Simulation summary

DFT-r2SCAN run on tetragonal ZrTa2N (I4/mmm) finished: formation energy = -0.96 eV/atom